DFT results

AlI3* on Al-terminated Al3Ta(110) precovered by CH3* at 8.6 nm⁻², 1.4 nm² cell
functional: optB88-vdW//rev-vdW-DF2
remark: the layer has a lower arrangement that the search missed; a rough estimate, and no saddle; the path's top lies elsewhere
energy cost of forcing the molecule through the layer, with respect to the gas: 2.09 eV

the reaction H2* + F* → HF* + H* on Ru(0001) precovered with 11.8 F per nm², 1.02 nm² cell
functional: harmonic transition-state theory on optB88-vdW//rev-vdW-DF2
remark: the same calculation in rev-vdW-DF2 missed its lab check on clean surfaces' barriers
base-10 logarithm of the per-site forward rate constant in s⁻¹ at 200 °C and unit coverages: 2.1
base-10 logarithm of the per-site forward rate constant in s⁻¹ at 300 °C and unit coverages: 3.4
base-10 logarithm of the per-site forward rate constant in s⁻¹ at 400 °C and unit coverages: 4.3